{"compound": "delta-Al3Pd2", "space_group": "P-3m1", "system": "Y atom occupying a Pd lattice site (YPd), 1 in 18", "method": "GGA-PBEsol", "substitution energy [eV]": 3.60}
{"compound": "AgAl7La2", "space_group": "P4mm", "system": "neutral Al vacancy (VAl) (site 4 of 5), 40-atom cell", "method": "SCAN+rVV10", "density of states within about 0.4 eV of the Fermi energy [states/eV per atom]": 0.325}
{"compound": "AlPt5", "space_group": "C2/m", "system": "(1 1 0) surface, 10.9 Å film", "method": "DFT-LDA", "electron work function [eV]": 5.47}
{"compound": "Ta4AlC3", "space_group": "P63/mmc", "system": "Au substituting for Al, 25% Au", "method": "GGA-PBEsol", "density of states within about 0.4 eV of the Fermi energy [states/eV per atom]": 0.314}